A substitutional Cr impurity at the Al site (CrAl) in cubic Al8SbAs7 (#216) (ordered alloy, 16e site, first shell of 3 As and 1 Sb atoms, mean neighbour distance 2.49 Å) was studied in HSE06 (remark: unreliable, as a larger cell changes the relaxation energy greatly; this method missed its lab check on levels), where its Franck–Condon relaxation energy on hole trapping by the -1 charge state equals 0.16 eV and its mean phonon energy ħω for hole capture at q = -1 equals 33 meV. gaseous NbCl5(NHMe2) (name: pentachloro(dimethylamine)niobium) was studied in ωB97X-D3(BJ), where its net atomic charge of niobium in the Hirshfeld scheme equals 0.72 e, its lowest Hirshfeld partial charge on any Cl atom equals -0.20 e, its maximum Hirshfeld atomic charge q_max(Cl) equals -0.13 e and its summed Hirshfeld atomic charges of the HNMe₂ ligand equals 0.19 e. SiH2I_ad on the Si termination of tetragonal MoSi2(112) already bearing I adatoms at an areal density of 5.6 nm⁻² (cell cross-section 1.24 nm^2) was studied in RPBE//rev-vdW-DF2 (remark: the same calculation in rev-vdW-DF2 missed its lab check on clean surfaces; the surface itself rearranges; the layer rearranges into a higher form than its reference, and a lower one may exist; an adsorbed state may be short-lived; the search may have missed a lower arrangement of the layer), where its E_form (ref. SiH4(g), HI(g), H2(g)) equals 0.64 eV and its ΔΔE_ads vs. clean surface (positive = weaker binding) equals 1.77 eV. The etch step *TiF + *O + HF(g) + H2O(g) → *TiF-F + *O-H + H2O(g), where F is shared with Ti (HF splitting its H-F bond over TiF and O, with H2O as the proton's relay) on fluorinated anatase TiO2(101), with 5.2 terminal F and 5.2 bridging F per nm² (at a site with one Ti that starts bonded to O at 1.86, O at 1.93, O at 1.93, O at 1.96, O at 2.00 and F at 1.98 Å, 1.16 nm² cell) was studied in HSE06-D3(BJ)//r2SCAN+rVV10 (remark: not checked against measurements; a barrierless path may exist; a higher saddle may lie on the way; the product is barely a minimum; the saddle covers only a later part of the step; the saddle covers only part of the step), where its reverse barrier from the adsorbed products equals 0.01 eV. Within PBEsol, F randomly substituted for N in cubic titanium nitride (#225) (defect-to-lattice-site ratio 2.9:100, corresponding to 6% of the nitrogen positions) is found to have a typical F–F nearest-neighbor distance of 4.50 angstrom, a typical nearest-neighbor distance from F to N of 2.94 angstrom, a typical nearest-neighbor distance from F to Ti of 2.25 angstrom, a typical N–N nearest-neighbor distance of 2.96 angstrom, a typical nearest-neighbor distance from N to Ti of 2.09 angstrom and a typical Ti–Ti nearest-neighbor distance of 2.86 angstrom. A substitutional Au impurity at the Zr site (AuZr) in monoclinic zirconia (#14) (charge -3, atom: O with 2 Zr at 2.00 to 2.22 Å, 1 Au at 2.01 Å and 1 O at 2.45 Å, 2.0 Å from the defect) was studied in HSE06 ΔSCF on r2SCAN geometries (remark: such values missed their lab check), where its oxygen 1s core-electron binding energy minus its value at the same site in the defect-free lattice equals -0.49 eV and its O 1s BE shift referenced to the mean over O sites in the pristine host equals -0.74 eV. The reaction FeBr* + 2 F* → Fe vacancy + FeF2Br(g) at a top Fe atom (originally bonded to 5 F) on FeF3(01-12) at its fivefold site (1.33 nm^2 surface supercell) was studied in HSE06-D3(BJ)//r2SCAN+rVV10 (remark: not checked against measurements; a state may be metastable), where its ΔE_des of the etch product equals 4.12 eV. Within harmonic transition-state theory on RPBE//rev-vdW-DF2, the elementary step WO2Cl2* → WOCl2* + O* on the Si termination of tetragonal WSi2(112) at 18.5 nm⁻² W precoverage (cell cross-section 1.24 nm^2) (remark: the surface itself rearranges; an adsorbed state may be short-lived; it may split as it lands; the barrier may be too high, as the path starts above the reactants' lowest state; the layer is metastable; only an estimate, as no saddle converged; may be too fast, as any rise to the separated fragments isn't counted; further bonds break past the saddle) is found to have a lg(k_fwd/s⁻¹) at 200 °C of -0.1, a lg(k_fwd/s⁻¹) at 300 °C of 2.3 and a lg(k_fwd/s⁻¹) at 400 °C of 3.9. the NbCl4I + HI → NbCl3I2 + HCl TS (protolysis, gas phase) (singlet pathway) was studied in ωB97X-D3(BJ), where its bond-forming H···Cl distance equals 1.64 angstrom and its Mayer bond order of the forming H-Cl bond equals 0.34. Within HSE06-D3(BJ)//r2SCAN+rVV10, the etch step (*Ge)(*GeH)2Ge• + C2F6(g) → (*Ge)(*GeH)2GeF + CF3(CF2)(g) (the dangling bond taking F from C2F6) on slab of Ge(110) whose top-layer atoms are each capped with one H (supercell cross-section 1.36 nm²) (remark: not checked against measurements) is found to have a reactant adsorption energy (negative if bound) of -0.17 eV, a ΔE_rxn with reactants and products at infinite separation of 0.52 eV, an energy change on forming the adsorbed products from the separated reactants of 0.31 eV and an E_des of the gaseous product of 0.21 eV. Within DD-PBE0 on HSE06 geometries, Zr on Hf's site next to interstitial N in monoclinic HfO2 (P21/c) (charge 0, spin 1/2, about C1 symmetry, nucleus: N with 1 O at 1.38 Å, 2 Hf at 2.18 to 2.21 Å and 1 Zr at 2.73 Å, part of the defect and with the most spin) (remark: this charge is never the stable one) is found to have a ¹⁴N isotropic hyperfine coupling constant of 22.6 MHz, a ¹⁴N anisotropic hyperfine constant b (A∥ = a + 2b) of 37.1 MHz, a C_Q(¹⁴N) of -6.21 MHz and a spin density integrated over the atom's Voronoi cell of 0.691 electrons. Within ωB97X-D3(BJ), gaseous Pt((CH3)3CNH)(MeCp)(CH3)2 is found to have a net dipole moment of 2.52 D. In-on-Hf substitutional defect near the amorphous HfO2/amorphous InGaZnO4 heterointerface (6-coordinated site (all O) in amorphous HfO2, 1.5 Å away from interface 1) was studied in HISS (remark: one site in one model; a metastable level in HSE06; the same calculation in HSE06 missed its lab check), where its 0/-1 trap level above the valence band edge of amorphous InGaZnO4 equals 1.55 eV. Within ωB97M-V/SMD//B3LYP-D4, the aqueous oxidation of the Si-Ge bond of Si(OH)-Ge at a corner of a ten-atom cage cut from silicon and capped with H, as on a (111) face, with Si elsewhere (a cluster model of SiGe) by peracetic acid (3 more waters included explicitly, 1 mol dm⁻³ etchant, oxidation proceeds stepwise) (remark: this method missed its lab check; ωB97M-V's barriers for Ge and SiGe are far above those from measured etch rates) is found to have a Gibbs free energy of activation ΔG‡ at 25 °C for the greatest climb from the reactants or any previously reached minimum of 88.0 kJ/mol, a log10 of the Eyring rate constant per bond (s⁻¹) at 25 °C and 1 M etchant of -2.6 and a log_10 of the second-order transition-state theory rate constant per bond in M⁻¹ s⁻¹ (25 °C, dilute limit) of -2.6. a bilayer of BiTeI (I-Bi-Te from the bottom) on BiTeI (Te-Bi-I from the bottom) in AbC AbC stacking (sites lettered from the bottom, anions in capitals) was studied in LDA (remark: not checked against measurements), where its interlayer distance between facing atomic planes equals 3.096 angstrom, its frequency of the shearing vibration between rigid layers equals 12.1 cm-1 and its interlayer breathing mode frequency in the rigid-layer approximation equals 23.4 cm-1. The I interstitial (I_i) in cubic platinum (#225) (other low-energy I position, CN = 6 (Pt), 1.97 Å to the nearest regular Pt lattice site) was studied in PBEsol on rescaled r2SCAN geometries (remark: not checked against measurements; run without spin, though r2SCAN would give the crystal moments; the small cell strains the interstitial, raising its energy), where its ΔE vs. r2SCAN ground-state site (I coordinated by 9 Pt, off-site host Pt), excl. ZPE equals 0.03 eV.